Computed values

1. gaseous Pd(OH)(Me-amd), name: (N,N'-dimethylacetamidinato)(hydroxo)palladium: ωB97X-D3(BJ) Pd–O interatomic distance 1.921 Å, length of the shortest bond between central Pd and ligand N 1.976 Å, maximum centre-to-ligand Pd–N distance 2.061 Å, θ_N-Pd-N 65 degrees, N-Pd-O bond angle (min.) 110 degrees, largest angle subtended at Pd by N and O 174 degrees